Computed values

Formula  Symmetry  System  Theory  Remark  Result
ZrTiSi2  Pmn2_1, orthorhombic  point defect Hf_Zr, 25% Hf  GGA-PBEsol  -  density of states N(E) averaged over approximately E_F ± 0.4 eV 0.378 states/eV per atom
CoCu2  C2/m, monoclinic  -  MACE-MPA-0 (machine-learned potential)  without LO-TO splitting  highest optical phonon frequency at Γ 247 cm-1